First-principles data

tetragonal Cs2 I4 Se1 in I4/mmm, ε_biax = -3% in the (001) plane / r2SCAN / strain along the (001) plane normal 2.430 %
orthorhombic lanthanum aluminum silicide La2AlSi2 in Immm / r2SCAN / mass per unit volume 5.083 g/cm3 / mean nearest-neighbor separation 2.781 angstrom / lattice parameter along the a axis 4.258 angstrom / unit-cell edge length b 5.804 angstrom / cell parameter along the c axis 9.543 angstrom / mean La-site bond distance (CN = 15) 3.461 angstrom
trigonal Ag1 F6 Ge1 Tl1 in P312, ε_biax = -1.5% in the (0001) plane / HSE06 / theoretical lowest direct bandgap 5.043 eV
tetragonal Pt-Rh-Li-Au compound Pt4Rh6LiAu in I4/mmm / MACE-MPA-0 (machine-learned potential) / enthalpy of formation 0.0 eV per atom
tetragonal Ti-In-Al compound Ti5InAl4 in P4/mmm / rev-vdW-DF2 / density of states N(E) averaged over approximately EF ± 0.2 eV 0.874 states/eV per atom
tetragonal S3 Se1 Zn4 in I4/mmm / r2SCAN / density of states N(E) averaged over approximately EF ± 0.2 eV 0.164 states/eV per atom
tetragonal As4 Be2 Ge1 Si1 in I-4 / PBEsol / electron band mass 0.30 mₑ
rhombohedral As3 Sc1 Te6 in R3m / SCAN / hole effective mass (harmonic mean over directions) 0.300 mₑ
Cd7S4Se3 in R3m / LDA / volume per atom 26 Å^3/atom
orthorhombic scandium gallium nitride Sc3GaN4 in Cmmm, ε_biax = -1.5% in the (010) plane / PET-OMAD-S (machine-learned potential) (remark: without LO-TO splitting) / top zone-centre optical mode 695 cm^-1
tetragonal Au2 Be1 Se4 Si1 in I-42m / HSE06 / volume per atom 22 Å^3/atom
monoclinic Hg4 Mg2 Se5 Te1 in Cm / HSE06 / theoretical VBM–CBM gap 0.9 eV
cubic nickel monoaluminide in P2_13 / PBEsol / density of states N(E) averaged over approximately EF ± 0.2 eV 0.351 states/eV per atom
Zn3CdO4 in Pmmm / vdW-DF2 / frequency of the lowest Γ-point optical mode (negative values denote imaginary frequencies) -165.5 cm^-1
Rh2Co3Ni in C2/m / SevenNet-l3i5 (machine-learned potential) / enthalpy of formation 0.0 eV per atom
orthorhombic Zr-Co-Ir-In compound Zr2CoIr3In2 in C222 / r2SCAN / longest Ir bond length in the first coordination shell 3.053 angstrom
tetragonal Ta-Ir-Al compound TaIr4Al5 in P4/mmm / HSE06 / density of states N(E) averaged over approximately EF ± 0.2 eV 0.146 states/eV per atom
orthorhombic Nb-Ni compound Nb5Ni in Cmmm, at p = 15 GPa / r2SCAN / longest Ni bond length in the first coordination shell 3.225 angstrom / volumetric change -6.941 %
3R-niobium diselenide, ε_[11-20] = -1.5%, uniaxial / rVV10 / frequency of the lowest Γ-point optical mode (negative values denote imaginary frequencies) 123.3 cm^-1
trigonal tungsten titanium nitride W3TiN4 in P3m1 / PET-OMat-S (machine-learned potential) / volume per atom 12 Å^3/atom
Ba2SrCd2 in P-3m1 / AM05 / density of states N(E) averaged over approximately EF ± 0.2 eV 1.214 states/eV per atom
tetragonal potassium tetrafluorogallate in P4/mmm / DD-RSH-CAM / theoretical lowest direct bandgap 12.72 eV
tetragonal gadolinium zirconium oxide Gd3ZrO in P-4m2 / HSE06 / θD from the mean sound velocity 240.2 K
cubic Cd3 Cl2 Te2 in I2_13 / r2SCAN / electron band mass 0.20 mₑ
orthorhombic Ge1 Li2 Se2 Te1 in Imm2 / GAM / hole effective mass (harmonic mean over directions) 0.539 mₑ
NbCu2 in I4/mmm / PET-OMat-S (machine-learned potential) / volume per atom 14 Å^3/atom
Fe2CoIr6 in P-31m, +3% biaxial strain in the (0001) plane / PET-OMat-S (machine-learned potential) (remark: without LO-TO splitting) / top zone-centre optical mode 275 cm^-1
MoPdGeSi in Pmn21 / PBEsol / frequency of the lowest Γ-point optical mode (negative values denote imaginary frequencies) 104.6 cm^-1
MgAs2S6 in C2/m / PBEsol / G_VRH 16.50 GPa / VRH-averaged elastic modulus E 42.03 GPa / Voigt-Reuss-Hill Poisson ratio ν_VRH 0.274 / polycrystalline longitudinal sound velocity 4.104 km/s / polycrystalline transverse sound velocity 2.289 km/s / θD from the mean sound velocity 273.0 K
tetragonal As1 B1 Ba1 Ir2 in I4mm / HSE06 / density of states N(E) averaged over approximately EF ± 0.2 eV 0.221 states/eV per atom
chalcopyrite magnesium germanium phosphide, sheared by +2.25% between the [100] and [001] axes / r2SCAN / strain-induced change in total energy 1.766 meV atom⁻¹ / shear stress component 1.141 GPa
trigonal Be3 S3 Se1 Zn1 in P3m1 / MACE-MPA-0 (machine-learned potential) / volume per atom 17 Å^3/atom